Simulation summary

K2SrThS4 (space group P2/m) was studied in r²SCAN+rVV10, where its slope of Eg versus pressure equals -40.2 meV/GPa, its calculated V(dE_g/dV) equals 1.61 eV, its calculated direct band gap deformation potential ∂Eg,dir/∂ln V equals 1.71 eV and its bulk modulus −V(∂P/∂V) equals 40.1 GPa. CaSb2F12 (space group C2) was studied in r²SCAN+rVV10, where its slope of Eg versus pressure equals -46.2 meV/GPa, its calculated V(dE_g/dV) equals 0.88 eV, its calculated direct band gap deformation potential ∂Eg,dir/∂ln V equals 0.92 eV and its bulk modulus −V(∂P/∂V) equals 19.0 GPa. apatite-type strontium chloride phosphate was studied in r2SCAN, where its slope of Eg versus pressure equals 66.0 meV/GPa, its calculated V(dE_g/dV) equals -4.91 eV, its calculated direct band gap deformation potential ∂Eg,dir/∂ln V equals -4.98 eV and its bulk modulus −V(∂P/∂V) equals 74.4 GPa. Within r²SCAN+U, Mn2NbO3(PO4) (space group Cm) is found to have a slope of Eg versus pressure of -35.0 meV/GPa, a calculated V(dE_g/dV) of 3.76 eV, a calculated direct band gap deformation potential ∂Eg,dir/∂ln V of 3.35 eV, a volume scaling exponent of the magnetic moment of 0.05 and a bulk modulus −V(∂P/∂V) of 107 GPa. Within r²SCAN+U, CaMn(SO4)2 (space group P-3m1) is found to have a slope of Eg versus pressure of -35.9 meV/GPa, a calculated V(dE_g/dV) of 2.81 eV, a calculated direct band gap deformation potential ∂Eg,dir/∂ln V of 2.95 eV, a volume scaling exponent of the magnetic moment of 0.02 and a bulk modulus −V(∂P/∂V) of 78.3 GPa. MgZrN2 (space group I4_1/amd) was studied in r2SCAN, where its slope of Eg versus pressure equals -9.8 meV/GPa, its calculated V(dE_g/dV) equals 1.90 eV, its calculated direct band gap deformation potential ∂Eg,dir/∂ln V equals 1.90 eV and its bulk modulus −V(∂P/∂V) equals 193 GPa. Sr2CoNbO6 (space group Fm-3m) was studied in r²SCAN+U, where its slope of Eg versus pressure equals 17.4 meV/GPa, its calculated V(dE_g/dV) equals -3.26 eV, its calculated direct band gap deformation potential ∂Eg,dir/∂ln V equals -3.31 eV and its bulk modulus −V(∂P/∂V) equals 188 GPa. CuGa3As2Se2 (space group P-4m2) was studied in r2SCAN, where its slope of Eg versus pressure equals 77.2 meV/GPa, its calculated V(dE_g/dV) equals -5.46 eV, its calculated direct band gap deformation potential ∂Eg,dir/∂ln V equals -5.46 eV and its bulk modulus −V(∂P/∂V) equals 70.7 GPa. Within r2SCAN, CaSnF4 (space group P4/mmm) is found to have a slope of Eg versus pressure of -17.0 meV/GPa, a calculated V(dE_g/dV) of 1.40 eV, a calculated direct band gap deformation potential ∂Eg,dir/∂ln V of 2.55 eV and a bulk modulus −V(∂P/∂V) of 82.6 GPa. Zn7V3O12(SO4)(OH)3 (space group P6_3mc) was studied in r2SCAN, where its slope of Eg versus pressure equals -2.4 meV/GPa, its calculated V(dE_g/dV) equals 0.25 eV, its calculated direct band gap deformation potential ∂Eg,dir/∂ln V equals 0.26 eV and its bulk modulus −V(∂P/∂V) equals 102 GPa. Within r2SCAN, Ag2MoO5 (space group C2/c) is found to have a slope of Eg versus pressure of -11.8 meV/GPa, a calculated V(dE_g/dV) of 0.56 eV, a calculated direct band gap deformation potential ∂Eg,dir/∂ln V of 0.19 eV, a volume scaling exponent of the magnetic moment of -0.45 and a bulk modulus −V(∂P/∂V) of 47.2 GPa. Within r2SCAN, BaAu(SeO3)2 (space group C2/c) is found to have a slope of Eg versus pressure of -18.3 meV/GPa, a calculated V(dE_g/dV) of 0.48 eV, a calculated direct band gap deformation potential ∂Eg,dir/∂ln V of 0.23 eV, a volume scaling exponent of the magnetic moment of 0.32 and a bulk modulus −V(∂P/∂V) of 26.0 GPa. ordered Ba0.75Sr0.25MgF4 (space group Cm) was studied in r2SCAN, where its slope of Eg versus pressure equals 115 meV/GPa, its calculated V(dE_g/dV) equals -7.06 eV and its bulk modulus −V(∂P/∂V) equals 61.5 GPa. Within r²SCAN+U, iron(II) pyrophosphate (space group P2_1/c) is found to have a slope of Eg versus pressure of -18.3 meV/GPa, a calculated V(dE_g/dV) of 1.72 eV, a calculated direct band gap deformation potential ∂Eg,dir/∂ln V of 1.49 eV, a volume scaling exponent of the magnetic moment of 0.04 and a bulk modulus −V(∂P/∂V) of 94.0 GPa. Within r²SCAN+U, GaVO3 (space group P63/mmc) is found to have a slope of Eg versus pressure of -6.7 meV/GPa, a calculated V(dE_g/dV) of 1.46 eV, a calculated direct band gap deformation potential ∂Eg,dir/∂ln V of 1.46 eV, a volume scaling exponent of the magnetic moment of 0.08 and a bulk modulus −V(∂P/∂V) of 216 GPa. TlNbB2O6 (space group Pna2_1) was studied in r2SCAN, where its slope of Eg versus pressure equals -4.0 meV/GPa, its calculated V(dE_g/dV) equals 0.15 eV and its bulk modulus −V(∂P/∂V) equals 37.7 GPa. K2PtAs2 (space group Cmcm) was studied in r²SCAN+rVV10, where its slope of Eg versus pressure equals -149 meV/GPa, its calculated V(dE_g/dV) equals 3.89 eV, its calculated direct band gap deformation potential ∂Eg,dir/∂ln V equals 1.58 eV and its bulk modulus −V(∂P/∂V) equals 26.1 GPa. LiMnVF6 (space group P321) was studied in r²SCAN+U, where its slope of Eg versus pressure equals -3.7 meV/GPa, its calculated V(dE_g/dV) equals 0.31 eV, its calculated direct band gap deformation potential ∂Eg,dir/∂ln V equals 0.31 eV, its volume scaling exponent of the magnetic moment equals 0.05 and its bulk modulus −V(∂P/∂V) equals 84.3 GPa. Within r²SCAN+rVV10, AgGa5Te8 (space group C2) is found to have a slope of Eg versus pressure of 12.1 meV/GPa, a calculated V(dE_g/dV) of -0.43 eV, a calculated direct band gap deformation potential ∂Eg,dir/∂ln V of -0.43 eV and a bulk modulus −V(∂P/∂V) of 35.3 GPa. Within r2SCAN, SrCd(SeO3)2 (space group P21/c) is found to have a slope of Eg versus pressure of -23.9 meV/GPa, a calculated V(dE_g/dV) of 0.80 eV, a calculated direct band gap deformation potential ∂Eg,dir/∂ln V of 0.42 eV and a bulk modulus −V(∂P/∂V) of 33.4 GPa. Within r²SCAN+U, NaVF3 (space group Pnma) is found to have a slope of Eg versus pressure of 39.6 meV/GPa, a calculated V(dE_g/dV) of -2.84 eV, a calculated direct band gap deformation potential ∂Eg,dir/∂ln V of -2.94 eV, a volume scaling exponent of the magnetic moment of 0.05 and a bulk modulus −V(∂P/∂V) of 71.6 GPa. Within r2SCAN, KNa2P3O9 (space group P-1) is found to have a slope of Eg versus pressure of 86.6 meV/GPa, a calculated V(dE_g/dV) of -2.86 eV, a calculated direct band gap deformation potential ∂Eg,dir/∂ln V of -2.95 eV and a bulk modulus −V(∂P/∂V) of 33.0 GPa. Within r²SCAN+U, Co2(PO4)Cl (space group C2/c) is found to have a slope of Eg versus pressure of -10.7 meV/GPa, a calculated V(dE_g/dV) of 1.06 eV, a calculated direct band gap deformation potential ∂Eg,dir/∂ln V of 0.85 eV, a volume scaling exponent of the magnetic moment of 0.06 and a bulk modulus −V(∂P/∂V) of 99.4 GPa. Within r²SCAN+rVV10, C16H15NO (space group P1) is found to have a slope of Eg versus pressure of -226 meV/GPa, a calculated V(dE_g/dV) of 2.34 eV, a calculated direct band gap deformation potential ∂Eg,dir/∂ln V of 1.82 eV and a bulk modulus −V(∂P/∂V) of 10.3 GPa.